DFT results

dititanium nitride (Ti₂N) (P4₂/mnm, No. 136), Cl interstitial defect, Cl on the N site with the host atom pushed off it, p(HCl) = p(H₂) = 1 bar, assuming no compound formation / RPBE on rescaled r²SCAN geometries (remark: not checked against measurements; the lowest interstitial has a host atom off its site, which may take a high barrier to reach; in the undisturbed crystal it would dissolve less, bind to vacancies more strongly and perhaps move faster) / log10 of the solubility in Cl atoms per host atom (100 °C): -46.3 / log10 of the solubility in Cl atoms per host atom (400 °C): -27.9 / log10 of the solubility in Cl atoms per host atom (800 °C): -19.3
HfC (Fm-3m), interstitial Cl, Cl takes a site of C and pushes that atom out, under 1 bar of Cl2, if no compound forms / RPBE on rescaled r²SCAN geometries (remark: not checked against measurements) / log10 of the solubility in Cl atoms per host atom (100 °C): -66.7 / log10 of the solubility in Cl atoms per host atom (400 °C): -38.6 / log10 of the solubility in Cl atoms per host atom (800 °C): -25.5
columbium carbide (NbC) (Fm-3m, No. 225), Cl interstitial defect, Cl kicks out one C and occupies its site, Cl₂ partial pressure of 1 bar, neglecting compound formation / PBEsol on rescaled r²SCAN geometries (remark: not checked against measurements; the defect's cell may have distorted, which slightly raises its energy; the small cell strains the interstitial, raising its energy) / log10 of the solubility in Cl atoms per host atom (100 °C): -93.7 / log10 of the solubility in Cl atoms per host atom (400 °C): -53.5 / log10 of the solubility in Cl atoms per host atom (800 °C): -34.8
molybdenum mononitride (MoN) (Pnma, No. 62), Cl interstitial defect, Cl on the N site with the host atom pushed off it, p(HCl) = p(H₂) = 1 bar, assuming no compound formation / DFT (r2SCAN) (remark: not checked against measurements; the defect's cell may have distorted, which slightly raises its energy; the small cell strains the interstitial, raising its energy) / log10 of the solubility in Cl atoms per host atom (100 °C): -96.5 / log10 of the solubility in Cl atoms per host atom (400 °C): -55.9 / log10 of the solubility in Cl atoms per host atom (800 °C): -37.0
wolfram (W) (Pm-3n, No. 223), Cl interstitial defect, HCl/H₂ atmosphere at 1 bar per gas, in the absence of compound formation / r²SCAN+rVV10 on rescaled r²SCAN geometries (remark: not checked against measurements) / log10 of the solubility in Cl atoms per host atom (100 °C): -102.6 / log10 of the solubility in Cl atoms per host atom (400 °C): -59.4 / log10 of the solubility in Cl atoms per host atom (800 °C): -39.3
niobium trialuminide (NbAl₃) (I4/mmm, No. 139), Cl interstitial defect, HCl/H₂ atmosphere at 1 bar per gas, in the absence of compound formation / r²SCAN+rVV10 on rescaled r²SCAN geometries (remark: not checked against measurements) / log10 of the solubility in Cl atoms per host atom (100 °C): -85.9 / log10 of the solubility in Cl atoms per host atom (400 °C): -49.6 / log10 of the solubility in Cl atoms per host atom (800 °C): -32.7
gold (Au) (Fm-3m, No. 225), Cl interstitial defect, P_Cl₂ = 1 bar, solid solution only, compounds not considered / RPBE on rescaled r²SCAN geometries (remark: not checked against measurements; the small cell strains the interstitial, raising its energy) / log10 of the solubility in Cl atoms per host atom (100 °C): -46.8 / log10 of the solubility in Cl atoms per host atom (400 °C): -27.8 / log10 of the solubility in Cl atoms per host atom (800 °C): -19.0
niobium subnitride (Nb₂N) (P-31m, No. 162), Cl interstitial defect, Cl kicks out one N and occupies its site, Cl₂ partial pressure of 1 bar, neglecting compound formation / PBEsol on rescaled r²SCAN geometries (remark: not checked against measurements; the lowest interstitial has a host atom off its site, which may take a high barrier to reach; in the undisturbed crystal it would dissolve less, bind to vacancies more strongly and perhaps move faster) / log10 of the solubility in Cl atoms per host atom (100 °C): -51.5 / log10 of the solubility in Cl atoms per host atom (400 °C): -30.7 / log10 of the solubility in Cl atoms per host atom (800 °C): -21.0